DFT results

When the (112) Zn3Pt surface (space group I4/mmm, no. 139) is calculated with PET-MAD, on structures that it relaxed and DFT didn't (remark: on (112), next to Pt), the energy barrier for dissociating gaseous H2 on the surface from a machine learning force field (MLFF), with structures optimised by the same model is 0.26 eV, the MLIP transition-state energy for H2 dissociation on MLIP-relaxed structures is 0.26 eV and the MLIP energy of adjacent coadsorbed H2 fragments (MLIP-relaxed structures) is -0.14 eV.
When the (110) surface of Li2Mg5Ti3O5N3F2 (space group P4/mmm) is calculated with PET-MAD, on structures that it relaxed and DFT didn't (remark: on (110), next to O and Ti), the energy barrier for dissociating gaseous H2 on the surface from a machine learning force field (MLFF), with structures optimised by the same model is 0.80 eV, the MLIP transition-state energy for H2 dissociation on MLIP-relaxed structures is 0.80 eV and the MLIP energy of adjacent coadsorbed H2 fragments (MLIP-relaxed structures) is 0.79 eV.
When the (010) surface of LaWO4 (space group Cmc21) is calculated with PET-MAD, on structures that it relaxed and DFT didn't (remark: on (010), next to La and O), the energy barrier for dissociating gaseous H2 on the surface from a machine learning force field (MLFF), with structures optimised by the same model is 1.68 eV, the H2 dissociation barrier from the adsorbed state, with energies and relaxed structures from a machine-learned interatomic potential is 1.79 eV, the MLIP transition-state energy for H2 dissociation on MLIP-relaxed structures is 1.68 eV and the MLIP energy of adjacent coadsorbed H2 fragments (MLIP-relaxed structures) is 1.11 eV.
We ran PET-MAD, on structures that it relaxed and DFT didn't on the (0001) PdCo9Ni4Y26Si13I25 surface (space group R3, no. 146) (remark: on the first side of (0001), next to Pd, Si and Y) and found that its energy barrier for dissociating gaseous H2 on the surface from a machine learning force field (MLFF), with structures optimised by the same model is 0.87 eV and its MLIP energy of adjacent coadsorbed H2 fragments (MLIP-relaxed structures) is 0.80 eV.
We ran PET-MAD, on structures that it relaxed and DFT didn't on the (111) AlAg11Li4 surface (space group I4/mmm, no. 139) (remark: on (111), next to Ag and Li) and found that its energy barrier for dissociating gaseous H2 on the surface from a machine learning force field (MLFF), with structures optimised by the same model is 0.76 eV, its MLIP transition-state energy for H2 dissociation on MLIP-relaxed structures is 0.76 eV and its MLIP energy of adjacent coadsorbed H2 fragments (MLIP-relaxed structures) is -0.04 eV.
We ran PET-MAD, on structures that it relaxed and DFT didn't on the (10-10) wurtzite MnO surface (space group P63mc, no. 186) (remark: on (10−10), next to Mn) and found that its energy barrier for dissociating gaseous H2 on the surface from a machine learning force field (MLFF), with structures optimised by the same model is 0.04 eV, its H2 dissociation barrier from the adsorbed state, with energies and relaxed structures from a machine-learned interatomic potential is 0.69 eV, its MLIP transition-state energy for H2 dissociation on MLIP-relaxed structures is 0.04 eV and its MLIP energy of adjacent coadsorbed H2 fragments (MLIP-relaxed structures) is -0.65 eV.
We ran PET-MAD, on structures that it relaxed and DFT didn't on the (001) Nb4TiS4 surface (space group C2/m, no. 12) (remark: on (001), next to Ti) and found that its energy barrier for dissociating gaseous H2 on the surface from a machine learning force field (MLFF), with structures optimised by the same model is 0.21 eV, its H2 dissociation barrier from the adsorbed state, with energies and relaxed structures from a machine-learned interatomic potential is 0.37 eV, its MLIP transition-state energy for H2 dissociation on MLIP-relaxed structures is 0.21 eV and its MLIP energy of adjacent coadsorbed H2 fragments (MLIP-relaxed structures) is -0.10 eV.
We ran PET-MAD, on structures that it relaxed and DFT didn't on the (100) Ru3Sr2O8 surface (space group C2/m, no. 12) (remark: on (100), nearest to O) and found that its energy barrier for dissociating gaseous H2 on the surface from a machine learning force field (MLFF), with structures optimised by the same model is 2.03 eV and its MLIP transition-state energy for H2 dissociation on MLIP-relaxed structures is 2.03 eV.
We ran PET-MAD, on structures that it relaxed and DFT didn't on the (10-10) BeNi2Co3Ge3 surface (space group P63/mcm, no. 193) (remark: on (10−10), next to Co) and found that its energy barrier for dissociating gaseous H2 on the surface from a machine learning force field (MLFF), with structures optimised by the same model is 0.20 eV.
When the (001) AuW2Ti surface (space group P4/nmm, no. 129) is calculated with PET-MAD, on structures that it relaxed and DFT didn't (remark: on (001), next to Au and Ti), the energy barrier for dissociating gaseous H2 on the surface from a machine learning force field (MLFF), with structures optimised by the same model is 0.46 eV, the H2 dissociation barrier from the adsorbed state, with energies and relaxed structures from a machine-learned interatomic potential is 0.52 eV and the MLIP transition-state energy for H2 dissociation on MLIP-relaxed structures is 0.46 eV.